Simulation summary

Compound; Symmetry; System; Theory; Remark; Result
B3P2As; P3m1, no. 156; -; HSE; -; calculated band gap Eg 1.79 eV
NiAl2; I4/mmm; In substituting for Al (10-fold site), 1 in 20; BEEF-vdW; doubtful: it includes the strain energy of another functional's geometry; ΔE_sub 0.84 eV
Al6P5Sb; C2, no. 5; (100) surface, thickness t = 5.9 Å; HSE; -; surface formation energy 1.01 J/m2
Ba4SbTe2Cl; I4/mmm, no. 139; (100) surface, thickness t = 13.7 Å; DFT-LDA; doubtful: it includes the strain energy of another functional's geometry; surface formation energy 0.34 J/m2
Pd5Cu7; C2/m, no. 12; -; EAM (force field); -; "Voigt–Reuss–Hill shear modulus 34.78 GPa; Young's modulus (Voigt–Reuss–Hill average) 96.38 GPa; Hill-averaged Poisson ratio 0.386"
Ca3LaAl8; R3m, no. 160; substitutional tantalum on the calcium site (next to 12 Al, 3 Ca and 1 La), doped with 8.33% tantalum; r²SCAN; -; N(E) within ~0.4 eV of EF 0.462 states/eV per atom
AuCu; Pmma; -; BEEF-vdW; -; N(E) within ~0.4 eV of EF 0.278 states/eV per atom
SrH2O2; Pnma, no. 62; -; HSE; -; "calculated largest energy gap near the Fermi level 5.841 eV; calculated highest occupied to lowest unoccupied eigenvalue gap 5.841 eV"